First-principles data

When an ordered monolayer of the carboxylic acid C8H8O2 (R-COOH → RCOO* + ½ H2, R = benzyl) on (110) face of bare tantalum (packing density 5.21 molecules/nm², 2 per supercell) is calculated with rev-vdW-DF2 (remark: not checked against measurements; a carboxylate has bent over, and binds through its carbon too), the monolayer formation energy per molecule from the uncoated substrate and the vapor (negative values favorable) is -3.22 eV and the area-normalized reaction energy with respect to the uncoated substrate and the vapor (negative values favorable) is -16.8 eV/nm². We ran BEEF-vdW on rev-vdW-DF2 geometries on an ordered monolayer of the alkyne C12H5F17 (R-C≡CH → RCC* + ½ H2, R = 1H,1H,2H,2H-perfluorodecyl) on (111) face of bare iridium (packing density 2.24 molecules/nm², 1 per supercell) (remark: not checked against measurements; a thicker slab probably binds a little more strongly) and found that its monolayer formation energy per molecule from the uncoated substrate and the vapor (negative values favorable) is -2.03 eV. When an ordered monolayer of the carboxylic acid C13H26O2 (R-COOH → RCOO* + ½ H2, R = dodecyl) on (0001) face of bare rhenium (packing density 3.81 molecules/nm², 1 per supercell) is calculated with optB88-vdW on rev-vdW-DF2 geometries (remark: not checked against measurements), the monolayer formation energy per molecule from the uncoated substrate and the vapor (negative values favorable) is -2.85 eV. We ran BEEF-vdW on rev-vdW-DF2 geometries on an ordered monolayer of the thiol C10H5F17S (R-SH → RS* + ½ H2, R = 1H,1H,2H,2H-perfluorodecyl) on bare tetragonal W2N(001), of the β-Mo2N type (3.64 molecules per nm², 2 per cell) (remark: not checked against measurements; the uncoated surface has a lower, rebuilt form) and found that its monolayer formation energy per molecule from the uncoated substrate and the vapor (negative values favorable) is -2.68 eV. We ran optB88-vdW on rev-vdW-DF2 geometries on an ordered monolayer of the phosphonic acid C8H19O3P (R-PO(OH)2 → RPO3H* + ½ H2, R = octyl) on clean TiC(100) surface (packing density 3.06 molecules/nm², 2 per supercell) (remark: not checked against measurements) and found that its monolayer formation energy per molecule from the uncoated substrate and the vapor (negative values favorable) is -2.68 eV. When an ordered monolayer of the thiol C11H24OS (R-SH → RS* + ½ H2, R = 11-hydroxyundecyl) on (111) face of bare aluminum (packing density 4.15 molecules/nm², 2 per supercell) is calculated with r2SCAN+rVV10 on rev-vdW-DF2 geometries (remark: not checked against measurements; a thicker slab binds a little more weakly), the monolayer formation energy per molecule from the uncoated substrate and the vapor (negative values favorable) is -2.09 eV. We ran optB88-vdW on rev-vdW-DF2 geometries on an ordered monolayer of the thiol C11H24S (R-SH → RS* + ½ H2, R = undecyl) on bare RuAl(110) (5.32 molecules per nm², 2 per cell) (remark: not checked against measurements; r2SCAN+rVV10's magnetism here may be an artefact) and found that its monolayer formation energy per molecule from the uncoated substrate and the vapor (negative values favorable) is -3.16 eV. We ran rev-vdW-DF2 on an ordered monolayer of the carboxylic acid C9H18O2 (R-COOH → RCOO* + ½ H2, R = octyl) on (111) face of bare rhodium (packing density 5.36 molecules/nm², 1 per supercell) (remark: not checked against measurements) and found that its monolayer formation energy per molecule from the uncoated substrate and the vapor (negative values favorable) is -1.41 eV, its area-normalized reaction energy with respect to the uncoated substrate and the vapor (negative values favorable) is -7.6 eV/nm² and its bare-substrate work function is 5.46 eV. We ran BEEF-vdW on rev-vdW-DF2 geometries on an ordered monolayer of the carboxylic acid C11H5F17O2 (R-COOH → RCOO* + H*, R = 1H,1H,2H,2H-perfluorodecyl, H* on a surface anion) on bare hexagonal La2O3(0001) (2.49 molecules per nm², 1 per cell) (remark: not checked against measurements; includes a rearrangement of the surface) and found that its monolayer formation energy per molecule from the uncoated substrate and the vapor (negative values favorable) is -2.49 eV. When an ordered monolayer of the carboxylic acid C7H5F9O2 (R-COOH → RCOO* + H*, R = 1H,1H,2H,2H-perfluorohexyl, H* on a surface anion) on uncovered (110) surface of SnO2 with the rutile structure (packing density 3.11 molecules/nm², 2 per supercell) is calculated with BEEF-vdW on rev-vdW-DF2 geometries (remark: not checked against measurements; sensitive to the slab's thickness), the monolayer formation energy per molecule from the uncoated substrate and the vapor (negative values favorable) is -2.43 eV. When an ordered monolayer of the phosphonic acid C10H6F17O3P (R-PO(OH)2 → RPO3* + H2, R = 1H,1H,2H,2H-perfluorodecyl) on clean NiAl(110) surface (packing density 2.47 molecules/nm², 2 per supercell) is calculated with BEEF-vdW on rev-vdW-DF2 geometries (remark: not checked against measurements), the monolayer formation energy per molecule from the uncoated substrate and the vapor (negative values favorable) is -2.62 eV and the bare-substrate work function is 4.89 eV. When an ordered monolayer of the thiol C12H10S (R-SH → RS* + H*, R = biphenyl-4-yl, H* on a surface anion) on bare rutile TiO2(110) (3.49 molecules per nm², 2 per cell) is calculated with rev-vdW-DF2 (remark: not checked against measurements; sensitive to the slab's thickness), the monolayer formation energy per molecule from the uncoated substrate and the vapor (negative values favorable) is -1.30 eV and the area-normalized reaction energy with respect to the uncoated substrate and the vapor (negative values favorable) is -4.5 eV/nm².